Computed values

Crystal  Space group  Case  Functional  Remark  Result
diamond cubic Si  Fd-3m  interstitial H, charge -1, C3v symmetry, local vibrational mode: the highest of 2, mainly a stretch of Si-H  r2SCAN  may depend on the cell's size and k-points  fraction of the mode's kinetic energy localized on the defect's H atom 0.98; angular deviation from ⟨111⟩ of the motion of the hydrogen atom in the defect 0 degrees
4H-SiC  P63mc  interstitial N, 4H polytype, charge +1, C1 but nearly Cs symmetry, local vibrational mode: the highest of 3, mainly a stretch of C-N  r2SCAN  -  kinetic energy distribution (KED) fraction for one carbon atom 1.32 Å from the defect's nitrogen 0.50; fraction of the mode's kinetic energy localized on the defect's N atom 0.48; tilt of the defect N atom's oscillation direction away from the c-axis 51 degrees
monoclinic HfO2  -  pair made of a native O interstitial and a native O interstitial, charge +1, at a 3-fold site of O, C1 symmetry, local vibrational mode: the 2nd highest of 2  r2SCAN  -  modal KE fraction (O neighbor, 1.40 Å from defect O) 0.26; modal KE fraction (O neighbor, 1.48 Å from defect O) 0.26; share of the mode's kinetic energy (on the defect's O with the longer distance to its nearest O) 0.25; share of the mode's kinetic energy (on the defect's O with the shorter distance to its nearest O) 0.22
quartz (SiO2)  P3221, No. 154  pair made of Zr substituting for Si and C substituting for Si, charge 0, C1 symmetry, local vibrational mode: the 4th highest of 5, in a phonon gap  r2SCAN  the structure may be metastable in r2SCAN  fraction of the mode's kinetic energy localized on the defect's C atom 0.24; kinetic energy distribution (KED) fraction for the more strongly contributing of 2 O atoms located 1.39 Å from the defect C 0.23; fraction of the mode's kinetic energy on a nearby Si atom (largest contribution among 3 such atoms) 0.16; proportion of the vibrational mode's kinetic energy carried by an O neighbour 1.39 Å away from the C of the defect (lesser share of 2 such neighbours) 0.13; modal KE fraction (O neighbour, 1.42 Å from defect C) 0.08; fraction of the mode's kinetic energy on a nearby Si atom (2nd largest contribution among 3 such atoms) 0.04
wurtzite GaN  -  F in an interstitial position, charge -1, C3v symmetry, local vibrational mode: the 3rd highest of 4 found about its light atoms, 2-fold degenerate, in a phonon gap  r2SCAN  further local modes may be missing  fraction of the mode's kinetic energy localized on the defect's F atom 0.68; modal KE fraction (N neighbour, 2.30 Å from defect F) 0.04; kinetic energy distribution (KED) fraction for the more strongly contributing of 2 N atoms located 2.31 Å from the defect F 0.04; proportion of the vibrational mode's kinetic energy carried by an N neighbour 2.31 Å away from the F of the defect (lesser share of 2 such neighbours) 0.04; modal KE fraction (N neighbour, 2.42 Å from defect F) 0.03; kinetic energy distribution (KED) fraction for the more strongly contributing of 2 N atoms located 2.43 Å from the defect F 0.03